Computed values

orthorhombic Ba2SiO4 [Pnma]
functional: r2SCAN
net spin moment: 0.0 Bohr magnetons per atom

NaGaSi2O6 [C2/c]
functional: HSE06
net spin moment: 0.0 Bohr magnetons per atom

orthorhombic Th₃SiBi₂ [Fddd, no. 70]
functional: r2SCAN+rVV10
net spin moment: 0.0 Bohr magnetons per atom

Cu4HfSe4 [P-43m]
functional: r2SCAN
net spin moment: 0.0 Bohr magnetons per atom

monoclinic CuRbTe₃ [C2/c, no. 15]
functional: HSE06
net spin moment: 0.0 Bohr magnetons per atom

orthorhombic SnCu₂Se₂S [Cmc2₁, no. 36]
functional: HSE06
net spin moment: 0.0 Bohr magnetons per atom

tetragonal MoNb₂B₂ [P4/mbm, no. 127]
functional: r2SCAN
net spin moment: 0.0 Bohr magnetons per atom

Sn4As3 [R3m]
functional: r2SCAN+rVV10
net spin moment: 0.0 Bohr magnetons per atom

monoclinic ScSeS [C2/m, no. 12]
functional: r2SCAN+rVV10
net spin moment: 0.0 Bohr magnetons per atom

monoclinic SiS₂ [P2₁/c, no. 14]
functional: r2SCAN+rVV10
net spin moment: 0.0 Bohr magnetons per atom

MgCd7Se8 [F-43m]
functional: r2SCAN+rVV10
net spin moment: 0.0 Bohr magnetons per atom

ZnCr2O4 [Fd-3m]
functional: r2SCAN
net spin moment: 0.0 Bohr magnetons per atom

triclinic Ti₆Bi₇LaO₂₄ [P1, no. 1]
functional: HSE06
net spin moment: 0.0 Bohr magnetons per atom

tetragonal GaCd₂AgO₄ [I4̄2m, no. 121]
functional: r2SCAN
net spin moment: 0.0 Bohr magnetons per atom

tetragonal CoTc₈ [I4/mmm, no. 139]
functional: r2SCAN
net spin moment: 0.0 Bohr magnetons per atom

tetragonal Cr₄CaC₄ [I4/m, no. 87]
functional: PBEsol
net spin moment: 0.0 Bohr magnetons per atom